scalar-relativistic ωB97M-V run on an isolated pair of neutral Ag and Hf atoms, lowest electronic state found, relative to the separate atoms (remark: not checked against measurements; lacks spin-orbit coupling, which matters here) finished: interaction energy (1.8 Å apart) = 6.638 eV, interaction energy (2 Å apart) = 2.259 eV, interaction energy (2.2 Å apart) = 0.192 eV, interaction energy (2.4 Å apart) = -0.767 eV
ωB97M-V//r²SCAN+rVV10 run on surface-fluorinated α-Al2O3(0001), 10.2 F nm⁻², reaction Al* + 3 F* + HNMe2(g) → Al vacancy + AlF2(NMe2)(g) + HF(g) at a top Al atom (originally bonded to 3 F and 3 O), in a rebuilt form of the surface, 1.37 nm² cell (remark: r2SCAN+rVV10 missed its lab check on which materials etch; the starting site has a lower form; the surface has many rebuilt forms, and lower ones may exist) finished: overall reaction energy per atom removed = 5.45 eV
r²SCAN-D4/SMD//B3LYP-D4 with no outer waters run on the aqueous conversion of [TiF2(OH)3(H2O)]⁻ (distorted octahedral, singlet) to [TiOF2(OH)]⁻ (tetrahedral, singlet), balanced by liquid water (remark: not checked against measurements) finished: standard Gibbs energy change at 25 °C = -6.9 kJ/mol
ωB97X-D3(BJ) run on the gas-phase abstraction MoCl5 + SiH3 → MoCl4 + SiH3Cl finished: Mo-Cl distance (reacting bond in the first reactant) = 2.28 Å, Mo-Cl Mayer bond order (reacting bond in the first reactant) = 1.13, Hirshfeld charge on the Mo in the first reactant = 0.65 e
r²SCAN run on InGaZnO4 (amorphous), O atom (bonded to 3 In and 1 Ga; 3.34 Å from the defect) at interstitial H (charge +1; as a hydroxyl; nearest metals Ga at 2.3 Å, In at 2.7 Å, In at 2.8 Å, Ga at 2.8 Å and In at 3.0 Å) (remark: not checked against measurements; a learned potential made the glass; without the cell's charged background, about 0.2 eV higher per unit of positive charge; with the core hole its sign may differ) finished: initial-state O 1s binding-energy shift (relative to its element's mean in the defect-free film) = 0.80 eV, initial-state O 1s binding-energy shift (relative to the same atom without the defect) = 0.11 eV
PBE0-D3(BJ)//ωB97X-D3(BJ) run on gas-phase dissociative ionization e⁻ + AsMe2(SMe) → AsMe2⁺ + SMe + 2 e⁻ (remark: not checked against measurements) finished: thermochemical threshold energy at 0 K = 10.45 eV
rev-vdW-DF2 run on Ir(CH2CHCH)(CO)3* → Ir(CO)3* + CH2CHCH* on Si-terminated IrSi(011) (b < a < c) (remark: this method puts whole depositions too far uphill) finished: reaction energy (each species adsorbed separately) = -1.24 eV
ωB97X-D3(BJ) (ωB97X-V for some structures) run on the reactant complex of the gas-phase oxidative addition MoCp(CO)(NO) + HCl → MoHCpCl(CO)(NO), singlet finished: entropy at 298 K and 1 bar relative to the separated reactants = -134.5 J/(mol K)